LDA (VWN) gives the (010) surface of ZrTiPt2Si2 in Pmc21 (22.3 Å film) a calculated Eg of 0.00 eV. r2SCAN meta-GGA predicts that tetragonal Cd2ZrO4 in No. 95 has a median photon energy of the optical transitions of 7.803 eV. HSE06 hybrid DFT predicts that S substituting for O (site 8 of 8) in MgCd3Zn4O8 in Pm (1 in 16) has a length of lattice vector a of 5.970 angstrom, a length of lattice vector b of 3.419 angstrom, a unit-cell parameter c of 10.87 angstrom, an avg. dopant–NN distance (4 neighbors) of 2.308 angstrom and an atomic volume change ΔΩ/Ω0 of 3.136 %. r2SCAN meta-GGA predicts that tetragonal LaRuPdSi2 in No. 119 has an electronic DOS in a window of about ±0.4 eV centered on the Fermi energy of 0.524 states/eV per atom. BEEF-vdW gives Sr substituting for Y in YB2C2 in I4/mcm (1 in 8) (remark: doubtful) an energy of substitution of 0.85 eV. DFT-LDA gives neutral V_Zn in hexagonal CaZnSi in No. 194 (54 atoms/cell) an electronic DOS in a window of about ±0.4 eV centered on the Fermi energy of 0.260 states/eV per atom. vdW-DF3-opt1 predicts that KAsF6 in C2/m has a calculated Eg (direct) of 5.743 eV. HSEsol gives a (11-20)-oriented trigonal RbCrSe2 surface in No. 164 (5.7 Å thick film) (remark: doubtful: the run may have ended in a false, metastable or unconverged electronic or spin state) an E_vac − E_CBM of 3.42 eV. DFT-LDA gives a neutral Al-on-Sb antisite (site 4 of 4) in GaAl3Sb4 in P3m1 (32-atom cell, from the pure elements) (remark: doubtful: it includes the strain energy of another functional's geometry) an E_f of 2.26 eV. SCAN+rVV10 gives neutral V_As (site 2 of 5) in monoclinic In2Ga4As5Sb in No. 6 (48-site supercell, all Δμ = 0 relative to the elemental phases) (remark: doubtful: it includes the strain energy of another functional's geometry) an E_f of 2.58 eV. PET-OMAD-S (machine-learned potential) predicts that tetragonal WPt3Ag2 in No. 123 has a mean atomic volume of 15.5 Å^3/atom. GGA-PBEsol gives TiMo3 in P21/m a ΔHf of -0.15 eV per atom.